| compound | space group | system | method | remark | result |
|---|---|---|---|---|---|
| SrBaAsCl | R3m, #160 | - | r2SCAN meta-GGA | - | crystallographic density D_x 4.092 g/cm³; mean nearest-neighbor separation 3.169 Å; unit-cell parameter a 4.627 Å; c-axis lattice parameter 22.01 Å; mean distance d_avg of the 6 nearest atoms from the Ba site 3.298 Å |
| MoSnS4 | I-4, #82 | - | evGW0@PBEsol | doubtful | calculated band-gap energy 0.71 eV |
| TlAsF6 | R-3, #148 | -3% biaxial strain in the (11-20) plane | G0W0+BSE | - | E_b (lowest direct exciton) 2.162 eV; photon energy of the first optically allowed exciton resonance 6.944 eV; refractive index n at 589 nm with electron-hole interaction 1.607 |
| Sc6As2PSe3 | C2/m, #12 | - | SCAN | - | electronic density of states near the Fermi level (within about 0.4 eV) 0.400 states/eV per atom |
| GaBNP | Pmc21 | - | r2SCAN meta-GGA | - | mean atomic volume 11.8 Å3/atom |
| Sr2CaSSe2 | C2/c, #15 | - | DD-RSH-CAM | - | calculated band-gap energy 3.82 eV |
| WRe2S2Se4 | Cm | - | PET-OMat-S+D3(BJ) (machine-learned potential) | - | mean atomic volume 19.1 Å3/atom |
| WSbO4 | Pnc2 | - | DFT (PBEsol) | doubtful: two programs disagree under PBEsol | mean atomic volume 14.3 Å3/atom |
| ordered Ba0.25Sr0.75CuSb | C2/m, #12 | - | r2SCAN+SOC | doubtful: it includes the strain energy of another functional's geometry | E_f -0.83 eV/atom |
| LiYPdSi | F-43m, #216 | - | HSE12s | - | calculated band-gap energy 0.56 eV |
| Ba2GaTaO6 | Fm-3m | - | DFT (PBEsol) | - | mean atomic volume 13.0 Å3/atom |
| Nb4C3 | C2/m | - | rVV10 | doubtful: it includes the strain energy of another functional's geometry | E_f -0.51 eV/atom |